Computed values

Compound	System	Theory	Remark	C_Q(²H) [MHz]	Asymmetry parameter η of the electric field gradient tensor
amorphous ternary oxide containing gallium and zinc in a mole ratio of 5 to 1	H atom (neighbours Ga at 1.62 Å (which has 3 O), Ga at 2.13 Å (4 O); nearest O at 2.66 and 2.74 Å) at an O vacancy holding two H (charge 0; as two H on metals; the missing O was bonded to 3 Ga; nearest metals Ga at 1.8 Å, Ga at 2.1 Å, Ga at 2.2 Å, Ga at 3.1 Å and Zn at 3.4 Å)	DFT-r2SCAN	such values missed their lab check, which had only other elements; a learned potential made the glass	0.071	0.16
amorphous In-Ga-Zn oxide (In:Ga:Zn = 10:1:1)	H atom (neighbours In at 1.73 Å (which has 4 O); nearest O at 2.69 and 2.83 Å) at an O vacancy holding two H (charge 0; as two H on metals; the missing O was bonded to 3 In and 1 Ga; nearest metals Ga at 1.8 Å, In at 2.3 Å, In at 2.4 Å, In at 2.5 Å and In at 3.6 Å)	DFT-r2SCAN	such values missed their lab check, which had only other elements; a learned potential made the glass; includes a lasting rearrangement of the glass	0.059	0.02
amorphous 2:1:3 indium-gallium-zinc oxide	H atom (neighbours In at 1.97 Å (which has 5 O), In at 2.04 Å (5 O); nearest O at 2.52 and 2.69 Å) at an O vacancy holding one H (charge +1; as H on metal; the missing O was bonded to 4 In; nearest metals In at 2.1 Å, In at 2.2 Å, In at 2.4 Å, In at 2.7 Å and Zn at 3.0 Å)	DFT-r2SCAN	such values missed their lab check, which had only other elements; a learned potential made the glass	0.037	0.35
amorphous InGaZnO4 (cooled at 270 K/ps)	H atom (of a hydroxyl; nearest O at 0.984 and 1.76 Å; its O has Zn at 1.97 Å (which has 4 O), Zn at 2.06 Å (4 O), Ga at 2.10 Å (5 O)) at interstitial H (charge +1; as a hydroxyl; nearest metals Zn at 2.3 Å, Zn at 2.5 Å, Ga at 2.7 Å, Ga at 3.0 Å and In at 3.0 Å)	HSE06 on r²SCAN geometries	such values missed their lab check, which had only other elements; a learned potential made the glass	0.237	0.05